Simulation summary

At the HSE level, Os on Ti's site in tetragonal SrTiO3 in I4/mcm (charge -1, spin 1/2, about C4h symmetry, nucleus: Ti with 6 O at 1.90 to 1.99 Å, 3.89 Å from the atom with the most spin, mean of 4 alike) (remark: hardly checked against measurements for such a metal; some of the distortion may be the host's own) shows an isotropic hyperfine parameter a for ⁴⁷Ti of 0.97 MHz and an axial component of the ⁴⁷Ti hyperfine tensor, (A∥ − a_iso)/2 of 0.38 MHz.
At the r2SCAN on HSE06 geometries level, a Mn_Ti center in rutile (TiO2) (charge +1, spin 2, about C1 symmetry, nucleus: Ti with 6 O at 1.91 to 2.07 Å, 2.92 Å from the atom with the most spin, mean of 2 alike) (remark: hardly checked against measurements for such a metal; a lower, rearranged state exists; in a test radical the isotropic part was over 25% off the all-electron value) shows an isotropic hyperfine parameter a for ⁴⁷Ti of -1.69 MHz and an axial component of the ⁴⁷Ti hyperfine tensor, (A∥ − a_iso)/2 of -0.22 MHz.